r2SCAN+D3(BJ) predicts that InGaAlAs3 (P3m1) (-1.5% uniaxial strain along [0001]) has an energy relative to the unstrained cell of 2.278 meV/atom and a uniaxial stress, positive in tension of -1.931 GPa.

r²SCAN predicts that Lu2Al2GaN5 (R-3m) (-1.2% uniaxial strain along [1-100]) has an energy relative to the unstrained cell of 1.379 meV/atom and a uniaxial stress, positive in tension of -3.564 GPa.

r²SCAN gives InAl2P3 (Imm2) (+1.2% biaxial strain in the (001) plane) an energy relative to the unstrained cell of 2.386 meV/atom and a mean in-plane stress, positive in tension of 1.440 GPa.

BEEF-vdW predicts that CaS (P63/mmc) (+0.5% uniaxial strain along [11-20]) has an energy relative to the unstrained cell of 0.131 meV/atom and a uniaxial stress, positive in tension of 0.426 GPa.

GGA-PBEsol gives NaIn2GaI4 (P2/m) (+1.5% uniaxial strain along [001]) an energy relative to the unstrained cell of 0.343 meV/atom and a uniaxial stress, positive in tension of 0.205 GPa.

r²SCAN predicts that wurtzite InAs (P63mc) (+0.8% uniaxial strain along [0001]) has an energy relative to the unstrained cell of 0.576 meV/atom and a uniaxial stress, positive in tension of 0.809 GPa.

r²SCAN predicts that Lu2C3N6 (R32) (+0.75% biaxial strain in the (10-10) plane) has an energy relative to the unstrained cell of 0.947 meV/atom and a mean in-plane stress, positive in tension of 1.342 GPa.

EAM (force field) gives WPd2 (Immm) (+3% biaxial strain in the (001) plane, other dimensions held) an energy relative to the unstrained cell of 33.41 meV/atom and a mean in-plane stress, positive in tension of 10.12 GPa.